Simulation summary

r2SCAN ΔSCF on r2SCAN+rVV10 geometries gives an O atom (bonded to H and O) of intact adsorbed H2O2 on bare InP(110) (coverage 0.68 per nm²) (remark: its lab check passed, but had no case like this; at best metastable, as a reacted form is lower; less sure, as electrons probably drifted into a level that the hole pulls down) an EB(O 1s) (adsorbate-free surface E_vac = 0, calibrated to one experimental line) of 537.83 eV. harmonic transition-state theory on RPBE//rev-vdW-DF2 predicts that the reaction Al(N(CH3)2)3* → Al(N(CH3)2)2* + N(CH3)2* on Al-terminated θ-CuAl2(001) precovered with 3.3 (Cp) per nm² (surface cell area 1.83 nm²) (remark: the surface itself rearranges; the layer rearranges into a higher form than its reference, and a lower one may exist; the search may have missed a lower arrangement of the layer; may be too fast, as any rise to the separated fragments isn't counted; the reactant is unbound in this method, so this means little) has a log10 of the rate constant of the forward reaction in s⁻¹ at 200 °C of -14.9, a log10 of the rate constant of the forward reaction in s⁻¹ at 300 °C of -10.5 and a log10 of the rate constant of the forward reaction in s⁻¹ at 400 °C of -7.3. PBE0-D3(BJ)//ωB97X-D3(BJ) gives the gas-phase protolysis Ga(CH3)3 + HN(CH3)2 → Ga(N(CH3)2)(CH3)2 + CH4 (remark: the same calculation in ωB97M-V missed its lab check on activation energies) an enthalpy of activation at 298 K (singlet pathway, from separated reactants) of 42.9 kJ/mol. RPBE predicts that diffusion of the pair of substitutional S and a vacancy on Al sites along the Σ3 (111)[1-10] symmetric tilt grain boundary in CsCl-type RuAl (remark: not checked against measurements; the defect's lowest form includes an antisite, and might come apart; not relaxed in its magnetic state) has a segregation energy referenced to the identical defect in bulk RuAl (negative values favor segregation) of -1.55 eV. r2SCAN molecular dynamics predicts that the recoil ejection of Cl from the surface of AlN(0001), with NH2 on three in four of the top Al atoms and NH3 on the rest, then modified (NH2 replaced by Cl: 1.0 per nm²) (kick along the outward normal to the Cl atom, which has 1 Cl-Al bond to the surface and lies 0.22 Å below the highest atom, 1.00 nm² cell at 0 K, one trajectory after a recoil of 6.736 eV) has a displacement of Cl along the outward surface normal after 68.78 fs of 3.52 angstrom. HSE06 (partly with r2SCAN force constants) + T-matrix and Boltzmann transport gives interstitial Ni in wurtzite ZnO in P63mc (charge +2, 2 unpaired electrons, no free-carrier scattering, 1e20 defects/cm³, averaged over directions) (remark: the same calculation in r2SCAN missed its lab check on dopants that give free carriers; the defect's scattering is probably a little low; leaves out scattering by the defect's spin or reorientation) a lattice thermal conductivity κL at 200 K of 49.7 W/mK, a lattice thermal conductivity κL at 400 K of 25.3 W/mK and a lattice thermal conductivity κL at 600 K of 16.9 W/mK. HSE06 gives the Ga_Sn-V_O complex in rutile SnO2 in P4_2/mnm (charge +2, spin 1/2, about Cs symmetry, nucleus: Sn with 6 O at 2.02 to 2.20 Å, 2.2 Å from the atom with the most spin) (remark: the isotropic part lacks core polarization) a smallest-magnitude principal value of the ¹¹⁹Sn hyperfine tensor of 109 MHz, an intermediate-magnitude principal component of the tin-119 hyperfine interaction of 114 MHz and a largest-magnitude principal value of the ¹¹⁹Sn hyperfine tensor of 130 MHz. r2SCAN+rVV10 gives the reaction Si-O + H2 → Si-H + H-O of one molecule with one Si-O bond in amorphous Al2SiO5 (at one 1.61 Å bond picked for a low product, with the attacked Si bonded to 4 O, and the leaving O to 1 Si and 1 Al at an angle of 113° to the bond) (remark: barely checked against measurements; a learned potential made the glass; other bonds change too; probably about 0.2 eV too low, to judge by coupled cluster on molecules; the search is unsure in glasses with a metal; the highest of 2 saddles) an energy of the activated complex relative to the free gas and the bare glass of 1.66 eV and a transition-state energy above the molecule's lowest state beside the bond of 1.84 eV. G0W0@ωB97X-D3(BJ)//ωB97X-D3(BJ) gives gaseous WF5Cl (name: chloropentafluorotungsten) (remark: not checked against measurements) a BE of occupied level 7 (levels counted from the highest, degeneracies grouped) of 17.9 eV, a BE of occupied level 8 (levels counted from the highest, degeneracies grouped) of 18.2 eV, a BE of occupied level 9 (levels counted from the highest, degeneracies grouped) of 18.6 eV, a BE of occupied level 10 (levels counted from the highest, degeneracies grouped) of 18.9 eV, a BE of occupied level 11 (levels counted from the highest, degeneracies grouped) of 19.4 eV and a BE of occupied level 12 (levels counted from the highest, degeneracies grouped) of 26.3 eV. r2SCAN+rVV10 gives the polar Pca2₁ phase of Hf0.75Zr0.25O2 with 12.5 cat.% Ga and compensating vacancies on 3.12% of O sites (stress-free boundary conditions, one quasirandom Hf21Zr7Ga4O62 simulation cell, whole-cell polarization switching that swaps polar and spacer layers) (remark: this method missed its lab check; real films switch at far lower fields) an intrinsic coercive field for forward switching, from the steepest slope of the energy path of 12.9 MV/cm and a backward-switching intrinsic Ec, from the steepest gradient of the energy–polarization path of 6.4 MV/cm. r2SCAN predicts that oxygen interstitial (O_i) in a-In-Ga-Zn-O with In:Ga:Zn = 2:1:2 (defect of charge -1, O–Ga, O–In and O–In bonds 2.06, 2.24 and 2.30 Å long, respectively) (remark: a learned potential made the glass; a lower form of another sort isn't counted) has a Bader partial charge on that oxygen of -0.98 e. optB88-vdW//rev-vdW-DF2 gives SiH3CH3 adsorbed on Si-terminated NbSi2(10-12) precovered with 16.3 F per nm² (1.53 nm² cell) (remark: the same calculation in rev-vdW-DF2 missed its lab check on clean surfaces; the surface itself rearranges; it may split as it lands; the layer has a lower arrangement that the search missed; may include a further rebuilding of the surface; it binds differently on the clean surface) a change in adsorption energy relative to the clean surface (positive = weaker binding) of 0.29 eV. PBEsol on r2SCAN+rVV10 geometries gives a coherent, periodic multilayer of rock-salt-type MgO and ZnO with layers parallel to (111) (alternating 2 and 1 cation layers, zero stress, space group P-3m1, pseudocubic axes with a ≤ b ≤ c) (remark: this method missed its lab check) an electronic dielectric constant along a of 3.70, a high-frequency dielectric constant along b of 3.70 and an optical dielectric constant along the c axis of 3.70. rev-vdW-DF2//r2SCAN+rVV10 gives O2 on the fully C–H terminated 4H-SiC(000-1) surface (non-dissociative adsorption, θ = 1.02 nm⁻²) (remark: not checked against measurements; the gap nearly closes, so it's sensitive to the cell and method; at best metastable, as a reacted form is lower in r2SCAN+rVV10) a binding energy to the surface (negative if bound) of -0.10 eV. PBEsol predicts that the band of the C-H stretch of CH bonded to two C and Ru (8 modes per cell) at the reacting site after the step RuCp2 → C10H9Ru* + H* (RuCp2 dissociates at a C-H bond of a ring) on Ru(0001) surface with a (2×2) overlayer of O in hcp hollows at 0.25 ML coverage (cell area 1.0 nm²) (remark: the product may have lower forms) has an average bond length for the stretching mode of 1.091 angstrom. PBE0-D3(BJ)//ωB97X-D3(BJ) gives the gas-phase oxidative addition Ir(EtCp)(CO) + SiH2Cl2 → Ir(SiH2Cl)(EtCp)Cl(CO) (remark: the same calculation in ωB97M-V missed its lab check on transition metals' reaction enthalpies; strong spin-orbit coupling is left out) a ΔHr(T = 298 K) of -227.0 kJ/mol. rev-vdW-DF2//r2SCAN+rVV10 predicts that the ligand transfer F* + SOCl2 → Cl* + SOFCl, which hands Cl to the added Al atom (originally bonded to 5 F) on α-AlF3(01-12) decorated with a single added AlF3 unit (1.92 nm² surface cell) (remark: r2SCAN+rVV10 missed its lab check on barriers; a lower path may exist; the barrier may be largely the molecule's release from another site) has a ΔE‡ relative to the adsorbed state of 2.52 eV, a ΔETS (relative to the separated reactants) of 1.28 eV and an activation energy of the reverse reaction, measured from the adsorbed products of 1.93 eV. RPBE//rev-vdW-DF2 predicts that SiH2Cl adsorbed on Si-terminated Mo3Si(110) precovered with 17.7 F per nm² (1.35 nm² cell) (remark: the same calculation in rev-vdW-DF2 missed its lab check on clean surfaces; the surface itself rearranges) has a formation energy referenced to gas-phase SiH4, HCl and H2 of 1.44 eV and a change in adsorption energy relative to the clean surface (positive = weaker binding) of 2.80 eV. DD-PBE0 on HSE06 geometries gives the Na_Sr-Na_Sr complex in tetragonal TiSrO3 (charge -1, spin 1/2, about C1 symmetry, nucleus: Ti with 6 O at 1.84 to 2.09 Å, 2.07 Å from the atom with the most spin, mean of 2 alike) (remark: this charge is never the stable one; some of the distortion may be the host's own) a ⁴⁷Ti isotropic hyperfine coupling constant of 2.91 MHz, a ⁴⁷Ti anisotropic hyperfine coupling b (A∥ = a + 2b) of -0.19 MHz, a ⁴⁷Ti QCC of -10.2 MHz and a Voronoi atomic spin population ρ of -0.026 electrons. r2SCAN+rVV10 gives a gain peak (mostly the O-H stretch of hydrogen-bonded OH bonded to two Hf; the higher in wavenumber of 2 such) in the infrared difference spectrum (after less before, reacting groups only, field normal to the surface, 20 cm-1 line width) of the step O-H* + Si2Cl6 → O-Si(SiCl3)Cl2* + HCl (SiCl3 = trichlorosilyl) on hydroxylated m-HfO2(-111) with 2.3 terminal and 2.3 bridging OH groups per nm² (cell area 1.3 nm²) (remark: such values missed their lab check in r2SCAN+rVV10; the product may have lower forms) a harmonic normal-mode frequency of 3480 cm^-1. r2SCAN+rVV10 predicts that a lone Au adatom at a square-microfaceted A step on Pd(111) (remark: this method missed its lab check on barriers; the slab's magnetism may be an artefact) has a terrace migration energy for hopping, upper terrace of 0.129 eV, an Ea for hopping along the step foot of 0.392 eV, a step-edge crossing barrier for a downward hop, referenced to the adatom at the upper edge of 0.444 eV, an Ehrlich–Schwoebel barrier for hopping (step-descent saddle energy minus terrace saddle energy) of 0.297 eV, a step-descent barrier by exchange, from the upper step edge of 0.488 eV and an excess energy of the exchange-descent transition state over the terrace-diffusion transition state of 0.341 eV. ωB97M-V/C-PCM//B3LYP-D4 gives the aqueous cleavage of the Ga-N bond of GaCl2(H2O)-NHGa(OH)2(H2O) (a cluster model of GaN) by HF (3 further explicit waters, etchant at 1 mol/L, a path on which the metal first binds the new group) (remark: this method missed its lab check; includes the metal's uptake of water; the metal may hold too few waters; forms with a further bridge, which can be much lower, were left out) a Gibbs free energy of association of the separated reactants into the reactant complex at 25 °C of -4.0 kJ/mol, a ΔG_TS1 relative to the sum of the isolated reactants (Ga–F bond making, T = 25 °C) of 18.7 kJ/mol, a G_rel of the intermediate after coordination of a new non-water ligand to the metal and before bond cleavage (25 °C, reference: separated reactants) of -17.8 kJ/mol, a relative free energy of TS2 at 25 °C (Ga-N cleavage, separated reactants taken as zero) of 24.9 kJ/mol and a ΔGPC relative to isolated reactants (T = 25 °C) of -42.6 kJ/mol. PBEsol gives the band of the antisymmetric N-H stretch of weakly hydrogen-bonded NH2 bonded to Si (3 modes per cell) at the reacting site before the step N-H* + Mo(NtBu)2(NMe2)2 → N-Mo(NtBu)2(NMe2)* + HNMe2 on β-Si3N4(0001) with 6.0 NH2 and 6.0 NH per nm² (1.5 nm² cell) an average bond length for the stretching mode of 1.023 angstrom. r2SCAN with semicore states predicts that a Zn atom (bonded to 4 O at 1.99 to 2.05 Å) in amorphous Ga-Zn-O with Ga:Zn = 1:5 (defect-free, melt-quenched sample 7) (remark: such values missed their lab check; a learned potential made the glass) has a C_Q (e²qQ/h) of ⁶⁷Zn of 31.9 MHz.